r2SCAN gives a random alloy of CuIn0.5Ga0.5Se2 in I-42d an avg. NN spacing (In–Se) of 2.61 Å and an avg. NN spacing (Ga–Se) of 2.45 Å. r2SCAN gives a randomly mixed alloy of LaCu₀.₅Rh₀.₅Ge₂ in Cmcm an avg. NN spacing (Cu–Ge) of 2.48 Å and an avg. NN spacing (Rh–Ge) of 2.47 Å. r2SCAN+U predicts that a randomly mixed alloy of LaV₀.₅Ti₀.₅O₃ in Pnma has an avg. NN spacing (V–O) of 2.08 Å and an avg. NN spacing (Ti–O) of 1.98 Å. r2SCAN+rVV10 predicts that a randomly mixed alloy of PbTe₀.₄₈₆S₀.₅₁₄ in Fm-3m has an avg. NN spacing (Pb–Te) of 3.21 Å and an avg. NN spacing (Pb–S) of 3.04 Å. r2SCAN predicts that a randomly mixed alloy of Sr₀.₂Ca₁.₈CuO₃ in Immm has an avg. NN spacing (Sr–O) of 2.52 Å and an avg. NN spacing (Ca–O) of 2.46 Å. r2SCAN gives a random alloy of Mn0.25Rh0.75Sn2 in I4/mcm an average first-neighbour Mn–Mn interatomic distance of 2.70 Å, an avg. NN spacing (Mn–Rh) of 2.72 Å, an avg. NN spacing (Mn–Sn) of 2.87 Å, an average first-neighbour Rh–Rh interatomic distance of 2.90 Å and an avg. NN spacing (Rh–Sn) of 2.81 Å. r2SCAN+rVV10 predicts that a randomly mixed alloy of Zr₀.₉₅₂W₀.₀₄₈S₂ in P-3m1 has an avg. NN spacing (Zr–S) of 2.56 Å and an avg. NN spacing (W–S) of 2.47 Å. r2SCAN predicts that a random alloy of GdTa0.875Nb0.125O4 in C2/c has an avg. NN spacing (Ta–O) of 1.90 Å and an avg. NN spacing (Nb–O) of 1.89 Å. r2SCAN predicts that a randomly mixed alloy of In₀.₅Rh₁.₅O₃ in R-3c has an avg. NN spacing (In–O) of 2.16 Å and an avg. NN spacing (Rh–O) of 2.06 Å. r2SCAN gives a random alloy of Mn5Si1.5Ge1.5 in P63/mcm an avg. NN spacing (Mn–Si) of 2.51 Å, an avg. NN spacing (Mn–Ge) of 2.55 Å, an average first-neighbour Si–Si interatomic distance of 2.80 Å, an avg. NN spacing (Si–Ge) of 2.86 Å and an average first-neighbour Ge–Ge interatomic distance of 2.90 Å. r2SCAN predicts that a randomly mixed alloy of Nb₀.₅Cr₁.₅AlC in P6₃/mmc has an avg. NN spacing (Nb–C) of 2.12 Å and an avg. NN spacing (Cr–C) of 2.02 Å. r2SCAN gives a random alloy of MgGe0.875Si0.125As2 in I-42d an avg. NN spacing (Ge–As) of 2.44 Å and an avg. NN spacing (Si–As) of 2.37 Å.